Simulation summary

Formula & Space group & Functional & Computed bandgap [eV] & measured \\
\hline
rhombohedral ScInI6 (scandium indium iodide) & R3 & HSE06 & 2.49 & - \\
monoclinic Ba4Pu2HfO10 (barium plutonium hafnium oxide) & P21/c & HSE06 & 2.70 & - \\
hexagonal WPN & P63mc & HSE06 & 1.56 & - \\
triclinic Ni3CrO12S2 & P-1 & HSE06 & 3.30 & - \\
rhombohedral GaIn3Zn3As4Te3 & R3 & r²SCAN+rVV10 & 0.81 & - \\
Ca2CuO2Br & R-3m & HSE06 & 4.20 & - \\
KNaAl2Si2Te2Se6 & P1 & r²SCAN+rVV10 & 2.12 & - \\
FeCo2Ni2 & P-4m2 & r²SCAN & 0.00 & - \\
MgHfPtZn & F-43m & HSE06 & 0.54 & - \\
cubic MgO2H2 & Fd-3m & HSE06 & 5.42 & - \\
NiAs-type RhTe & - & r²SCAN & 0.00 & - \\
triclinic HfThSr23Te7O48 & P-1 & r²SCANh & 3.85 & - \\
orthorhombic Ca2SnO4 (calcium tin oxide) & Pbam & r²SCAN & 3.52 & band gap = 5.05 eV \\
CsGaSb4Si2Se12 & Cc & HSE06 & 2.46 & - \\
GeSi6C7 & P63 & HSE06 & 3.20 & - \\
Sr2CuGa2As3 & P-6m2 & HSE06 & 0.28 & - \\